According to r²SCAN, Hf2Co4Ga3 in C2/m, no. 12 (remark: metallic, and in good metals electrons carry most of the heat) has a bulk over shear modulus of 2.09, a longitudinal sound speed of 4.80 km/s, a transverse sound speed of 2.59 km/s, a mean sound speed of 2.90 km/s, a Debye temperature of 358 K and a minimum lattice thermal conductivity of 0.96 W/(m K). According to r²SCAN, SrPtGe2 in R-3m, no. 166 has a states at the Fermi level per eV per atom of its element (Sr 4d) of 0.29, a states at the Fermi level per eV per atom of its element (Pt 5d) of 0.16, a states at the Fermi level per eV per atom of its element (Ge 4s) of 0.036 and a states at the Fermi level per eV per atom of its element (Ge 4p) of 0.30. According to r2SCAN+U shifted to the HSE06 gap, Mg30AlTiO32 in P4/mmm has a refractive index at long wavelengths of 1.74, an electronic permittivity of 3.04, a refractive index at 589 nm of 1.77, a birefringence at long wavelengths of 0.003, a birefringence at 589 nm of 0.004 and an onset of direct absorption at 1 per μm of 3.76 eV. According to r²SCAN, FePd2 in I4/mmm, no. 139 has a magnetisation of 1.07 T and a spin polarisation at Fermi level of -59 %. According to r²SCAN, BiNbO4 in C2/c, no. 15 has a distance to the next valence band of 0.08 eV. According to r²SCAN, CaAc2Si2 in P4/mbm, no. 127 has an electrons outside the atoms per formula unit of 0.29. At the r2SCAN + spin-orbit coupling level, C5H5BF4KNO in Pbcm, no. 57 shows a valence spin splitting of 0.00 meV, a valence spin splitting coefficient α of 0.00 eV Å, a conduction spin splitting of 0.00 meV and a conduction spin splitting coefficient α of 0.00 eV Å. According to r²SCAN, HfNbMoAl in F-43m, no. 216 has an absorption of a small sphere in water (400 to 700 nm) of 10 μm²/μm³ and an absorption of a small sphere in water (700 to 1350 nm) of 4.0 μm²/μm³.